Calculated properties

V_Si near the SiO2/4H-SiC(1-100) interface, 1.0 Å into 4H-SiC from interface 1, site bonded to 3 C + 1 O / DFT-HSE06 (remark: one site in one model; its rebonding leaves an atom further out short of a bond) / total spin moment in charge state -2 0.00 μB / shortest C-C distance across the vacancy in charge state -2 1.58 angstrom
Au on Si's site near the interface of pseudomorphic Si0.75Ge0.25 on Si(001), 2.0 Å from interface 1 into the Si, bonded to 4 Si atoms / DFT-HSE06 (remark: one site in one model) / total spin moment in charge state -2 1 μB / shortest bond length of the Au atom, to Si, charge state -2 2.373 angstrom / IAO charge of the Au atom, charge state -2 0.63 e / Hirshfeld spin population of the most spin-polarized atom, Au, charge state -2 0.20 μB
oxygen-vacancy–nitrogen complex near the interface of m-HfO2(001) grown on a-SiO2, defect depth 0.8 Å from interface 2, host m-HfO2 / DFT-HSE06 (remark: one site in one model) / total spin moment in charge state -1 0.00 μB / shortest bond length of the N atom, to Hf, charge state -1 1.957 angstrom / IAO charge of the N atom, charge state -1 -0.87 e
a Si dangling bond (backed by two N and one O) with P in place of the Si near the interface of Si2N2O on Si(001), 3.4 Å into the amorphous Si2N2O from interface 2 / DFT-HSE06 (remark: one site in one model) / total spin moment in charge state +1 1 μB / shortest bond length of the P atom, to O, charge state +1 1.577 angstrom / IAO charge of the P atom, charge state +1 1.57 e / Hirshfeld spin population of the most spin-polarized atom, P, charge state +1 0.55 μB
O vacancy with 2 N in place of 2 O beside it near the interface of SiO2 on the polar faces of GaN, 0.7 Å deep in a-SiO2 on Ga-face GaN (0001), interface 1 / DFT-HSE06 (remark: one site in one model; involves a charge at which two N have bonded as N2 or its anion; the defect moves or rebonds away from this site) / total spin moment in charge state +2 0.00 μB
interstitial H near the interface of amorphous SiO2 on β-Ga2O3(-201), 5.9 Å into the amorphous SiO2 from interface 2, bonded to 1 O at charge +1, bonded to 1 Si at charge -1 / DFT-HSE06 (remark: one site in one model) / total spin moment in charge state 0 1 μB / IAO charge of the H atom, charge state 0 0.01 e / Hirshfeld spin population of the most spin-polarized atom, H, charge state 0 0.84 μB
interstitial H near the interface of SiO2 on Si(111), 0.1 Å into the amorphous SiO2 from interface 1, bonded to 2 Si at charge +1, bonded to 1 Si at charge -1 / DFT-HSE06 (remark: one site in one model) / total spin moment in charge state +1 0.00 μB / shortest bond length of the H atom, to Si, charge state +1 1.631 angstrom / IAO charge of the H atom, charge state +1 -0.13 e
P_Cl point defect in suspended monolayer BiOCl / DFT-HSE06 (remark: the same atoms are lower as another defect; a carrier spreads over the cell; such sites, shapes and spins missed their lab check) / M_tot (spin only, q = +1) 1 μB / shortest P–O bond length, charge state +1 1.62 angstrom / P Bader charge, charge state +1 1.35 e
O interstitial near the interface of SiO2 and Si0.75Ge0.25(001) strained to Si, 1.9 Å from interface 1 on the a-SiO2 side, q = +1: 1 Ge + 2 Si neighbours, q = -2: 2 Si neighbours / DFT-HSE06 (remark: one site in one model; its depth differs with its charge) / total spin moment in charge state +1 1 μB / shortest bond length of the O atom, to Si, charge state +1 1.696 angstrom / IAO charge of the O atom, charge state +1 -0.85 e / Hirshfeld spin population of the most spin-polarized atom, Ge, charge state +1 0.39 μB
near-interface Zn_Si in an a-SiO2/a-InGaZnO4 stack, within a-SiO2, 2.1 Å beyond interface 2, first shell of 4 O / DFT-HSE06 (remark: one site in one model) / total spin moment in charge state -2 0.00 μB / shortest bond length of the Zn atom, to O, charge state -2 1.856 angstrom / IAO charge of the Zn atom, charge state -2 1.53 e
Ge dangling bond backed by two Ge and one O, with the dangling-bond Ge swapped for B, near the HfO2 interface on Ge(001), in the germanium layer, 0.3 Å away from interface 2 with HfO2, bottom (001) face / DFT-HSE06 (remark: one site in one model) / total spin moment in charge state 0 0.00 μB / shortest bond length of the B atom, to O, charge state 0 1.350 angstrom / IAO charge of the B atom, charge state 0 0.13 e
an O vacancy near the interface of Al2O3 on As-terminated In0.5Ga0.5As(001), 1.8 Å into the amorphous Al2O3 from interface 1, the upper As-terminated (001) face of In0.5Ga0.5As against Al2O3, at a site bonded to 4 Al / DFT-HSE06 (remark: one site in one model; the carrier is trapped on other atoms nearby) / total spin moment in charge state +1 1 μB / shortest Al-Al distance across the vacancy in charge state +1 2.62 angstrom / Hirshfeld spin population of the most spin-polarized atom, As, charge state +1 0.64 μB
near-interface Ga vacancy in a pseudomorphic Al0.25Ga0.75N/GaN(0001) heterostructure, 1.0 Å deep in Al0.25Ga0.75N, from interface 2 (N-polar (000-1) GaN against Al0.25Ga0.75N), 4-fold N coordinated / DFT-HSE06 (remark: one site in one model; the defect moves or rebonds away from this site) / total spin moment in charge state +2 1 μB / shortest N-N distance across the vacancy in charge state +2 1.43 angstrom / Hirshfeld spin population of the most spin-polarized atom, N, charge state +2 0.59 μB
O vacancy with added 2 H near the interface of La-doped HfO2/SiO2 on Si(001), 0.2 Å into amorphous HfO2 from interface 2, the first SiO2/HfO2 interface / DFT-HSE06 (remark: one site in one model; the passivant doesn't stay bonded at the defect; its depth differs with its charge) / total spin moment in charge state +4 0.00 μB